First-principles data

ωB97X-D3(BJ) run on gas-phase reaction MoCp2 + Si(NH2)(OSiH3)3 → MoH(NHSi(OSiH3)3)Cp2, second reactant: a molecular model of an amino group on oxide; surface modeled: silicon oxynitride finished: entropy of reaction at 298 K and 1 bar = -237.7 J/(mol K), zero-point energy correction to the reaction enthalpy = 9.8 kJ mol⁻¹
ωB97X-D3(BJ) run on protonolysis channel of the gas-phase AlH(CH3)2 + HN(CH3)2 reaction leading to Al(N(CH3)2)(CH3)2 + H2 finished: entropy of reaction at 298 K and 1 bar = -58.0 J/(mol K), zero-point energy correction to the reaction enthalpy = -15.6 kJ mol⁻¹
ωB97X-D3(BJ) run on reaction of V(N(CH3)2)4 with Si2H6 in the gas phase to give VH(N(CH3)2)3 and CH3N(CH3)SiH2SiH3 finished: entropy of reaction at 298 K and 1 bar = 43.5 J/(mol K), zero-point energy correction to the reaction enthalpy = 0.3 kJ mol⁻¹
PBE0-D3(BJ) run on gas-phase reaction LaCp2(NHtBu) → LaCp2 + NHtBu (remark: not checked against measurements) finished: reaction entropy at 298 K and 1 bar = 196 J/(mol K)
PBE0-D3(BJ) run on gas-phase reaction LaCp2(iBu) → LaCp2 + iBu (remark: not checked against measurements) finished: reaction entropy at 298 K and 1 bar = 198 J/(mol K)
ωB97X-D3(BJ) run on InHF2 + H2 → InH2F + HF (gas-phase protonolysis) finished: entropy of reaction at 298 K and 1 bar = 16.7 J/(mol K), zero-point energy correction to the reaction enthalpy = 8.6 kJ mol⁻¹
ωB97X-D3(BJ) run on exchange reaction HfHF3(g) + SiH4(g) → HfH2F2(g) + SiH3F(g) finished: entropy of reaction at 298 K and 1 bar = 14.8 J/(mol K), zero-point energy correction to the reaction enthalpy = 0.1 kJ mol⁻¹
ωB97X-D3(BJ) run on Ti(CH3O)3F + CH3OH → Ti(CH3O)4 + HF (gas-phase protonolysis) finished: entropy of reaction at 298 K and 1 bar = -14.0 J/(mol K), zero-point energy correction to the reaction enthalpy = -8.0 kJ mol⁻¹
ωB97X-D3(BJ) run on NbF4I + HI → NbF3I2 + HF (gas-phase protonolysis) finished: entropy of reaction at 298 K and 1 bar = -6.5 J/(mol K), zero-point energy correction to the reaction enthalpy = 5.8 kJ mol⁻¹
ωB97X-D3(BJ) run on gas-phase ligand exchange Ti(N(CH3)2)2Cl2 + BH3 → TiH(N(CH3)2)2Cl + BH2Cl finished: entropy of reaction at 298 K and 1 bar = 16.1 J/(mol K), zero-point energy correction to the reaction enthalpy = -0.4 kJ mol⁻¹
ωB97X-D3(BJ) run on gas-phase reaction Ru(C2H5)Cp(CO)2 + SiF(OH)(OSiH3)2 → Ru(OSiF(OSiH3)2)Cp(CO)2 + C2H6, second reactant: a molecular model of a silanol beside a fluoride; surface modeled: silica finished: entropy of reaction at 298 K and 1 bar = -55.2 J/(mol K), zero-point energy correction to the reaction enthalpy = 0.4 kJ mol⁻¹
ωB97X-D3(BJ) run on gas-phase reaction between MoO2Br2 and SiHCl yielding the insertion product MoO2(SiHBrCl)Br (remark: a species has a lower, rearranged form) finished: entropy of reaction at 298 K and 1 bar = -157.7 J/(mol K), zero-point energy correction to the reaction enthalpy = 9.3 kJ mol⁻¹